When TiAl(101) on CaF2(111) (fluorite structure) is calculated with r2SCAN+rVV10 (remark: this method failed a lab check: a work of adhesion's change between two substrates), the work of interfacial separation per unit area is 0.53 J m⁻², the Wad (capped at 2γ_metal) is 0.53 J m⁻² and the wetting angle θ is 138 °.

When NbO2 (100) (I4_1/a) covered by GeO2 (100) (P4_2/mnm) is calculated with r2SCAN+rVV10, the interface separation energy is 1.46 J m⁻², the closest atomic contact across the interface is 1.88 angstrom and the interface dipole (ID) is 1.40 eV.

We ran r2SCAN+rVV10 on SrMg2N2 (0001) (P-3m1) covered by YPd3 (111) (Pm-3m) (remark: this method failed a lab check: work of separation) and found that its interface separation energy is 1.50 J m⁻².

When FeSi (100) (P2_13) covered by SrCuAs (10-10) (P6_3/mmc) is calculated with r2SCAN+rVV10, the interface separation energy is 1.64 J m⁻², the closest atomic contact across the interface is 2.27 angstrom and the interface dipole (ID) is -0.98 eV.